(114)-oriented AlPt8PdCo4Fe2 surface [P4/mmm] by DFT-r2SCAN (remark: on (114), O next to Al, H to Pt, at a higher saddle than the lowest, with the bond at 1.40 Å) -> H2O dissociation TS energy (r2SCAN) -0.03 eV
(0001)-oriented Hf3Si2N6 surface [R-3m] by DFT-r2SCAN (remark: on (0001), O nearest to Si, H to N, at a higher saddle than the lowest, with the bond at 1.10 Å) -> H2O dissociation TS energy (r2SCAN) -0.11 eV